First-principles data

N2OZr2 (space group I4/mmm, tetragonal) by DFT-r2SCAN (remark: doubtful) → directionally averaged hole effective mass (harmonic mean) 0.754 mₑ
Ga3InSb4 (space group P-43m, cubic) by PET-OMat-S+D3(BJ) (machine-learned potential) → bulk elastic modulus 47 GPa
NaIn2I2Cl (space group C2/c) by DFT-r2SCAN (remark: doubtful) → conduction-band effective mass 0.41 mₑ
RhPdZnAl (space group P4mm) by SOGGA → θD from the mean sound velocity 389.3 K